Computed values

At the r²SCAN+rVV10 on rescaled rev-vdW-DF2 geometries level, atomic S on the stepped Rh(211) surface (1.4 S atoms/nm², most stable site) (remark: the same calculation in rev-vdW-DF2 missed its lab check on pure metals; the slab may have a lower magnetic state) shows an energy change on adsorbing one sulfur atom from gaseous H₂S, leaving H₂ in the gas phase (negative if energy is released) of -2.78 eV.
At the HSE06-D3(BJ)//r²SCAN+rVV10 level, the reaction Sb2(g) → Sb2* (adsorption of a growth species) on clean GaAs(110) surface (1.35 nm² cell) (remark: not checked against measurements) shows an adsorbate binding energy E_b (negative if bound) of -2.27 eV.